Computed values

| Crystal | Symmetry | System | Functional | Remark | Result |
|---|---|---|---|---|---|
| Co3Ag2Ni3 | P3m1 | - | r²SCAN+rVV10 | - | V/N 12.2 A^3/atom |
| LaSc3S4 | No. 221 | +1.5% biaxial strain in the (001) plane, other dimensions held | HSE | - | calculated band gap 0.00 eV |
| Al2In2PAsSb2 | No. 8 | - | HSE | - | smallest first-neighbour distance of indium 2.557 Å; maximum first-shell In–neighbour separation r_max 2.814 Å |
| Ga2BNAs2 | Cm | - | HSEsol | - | V/N 15.3 A^3/atom |
| Pt3Te4Se2 | No. 146 | - | r²SCAN+rVV10+SOC | - | E_form -0.39 eV per atom |
| TeSe2 | No. 5 | -3% uniaxial strain along [010] | rVV10 | doubtful: it relaxed to a cell whose proportions differ from the given one's by over 8% | V/N 29.0 A^3/atom |
| MgPb3SnTe5 | R3m | - | PET-OMAD-S (machine-learned potential) | - | bulk modulus B0 41 GPa |
| ScNbSn | P4/nmm | on the lattice of ScNbGe | r²SCAN | - | c-axis resistivity–mean free path product 13.29 10⁻¹⁶ Ω m² |
| LaTiPt2Ge2 | No. 164 | on the lattice of LaScPt2Ge2 | GGA-PBEsol | - | c-axis resistivity–mean free path product 14.69 10⁻¹⁶ Ω m² |
| AlGa3AsSb3 | No. 25 | - | r²SCAN | - | mh* (harmonic average over directions) 0.108 m_0; maximum zone-centre phonon frequency ω_max of the modelled cell 335.1 cm^-1; excess enthalpy over a mechanical mixture of Pmm2 Ga4AsSb3 and Pmm2 Al4AsSb3 -7.102 meV per atom |
| Hf2C | No. 136 | - | r²SCAN | - | c-axis resistivity–mean free path product 9.724 10⁻¹⁶ Ω m² |
| zinc-blende MgSe | - | -1.2% biaxial strain in the (111) plane | r²SCAN | - | strain energy Es 2.207 meV per atom; mean in-plane normal stress in the tension-positive convention -1.133 GPa |